First-principles data

1. Al4AsP3 (Amm2, no. 38): PBEsol electron effective mass 0.30 m_e
2. InN4Sc2Y (I-4m2, no. 119): r2SCAN electron effective mass 0.34 m_e
3. Ca2GeO6Si (Fm-3m, no. 225): WC electron effective mass 0.31 m_e
4. PbMg2CdZn2Se6 (Cm): r2SCAN electron effective mass 0.29 m_e
5. BaS2Sn (Pm, no. 6): r2SCAN electron effective mass 0.35 m_e
6. Ga3AlSbP3 (Pm): r2SCAN+rVV10 (remark: doubtful) electron effective mass 0.31 m_e
7. As2OS2 (P1, no. 1): r2SCAN+D3(BJ) electron effective mass 0.32 m_e
8. Ba2SrBr6 (P-62m): LAK electron effective mass 0.55 m_e
9. C3CdMg2N6 (C2/m, no. 12): mBJ electron effective mass 1.11 m_e
10. Al4As3Ga2Sb3 (Pmm2, no. 25): PBEsol electron effective mass 0.15 m_e
11. AlB2GaN4 (Amm2, no. 38): OFR2 electron effective mass 0.47 m_e
12. BaF4Pb (P4/mmm, no. 123): r2SCAN electron effective mass 0.53 m_e
13. BrHIK (P63mc, no. 186): r2SCAN+D3(BJ) electron effective mass 0.43 m_e
14. AsHHgSr (P3m1, no. 156): PBEsol (remark: doubtful: two programs disagree under PBEsol) electron effective mass 0.80 m_e
15. K2Mg2SnTe4 (C2/m, no. 12): MS1 (remark: doubtful) electron effective mass 0.57 m_e
16. CdSeTe2Zn2 (P3m1, no. 156): GLLB-SC electron effective mass 0.09 m_e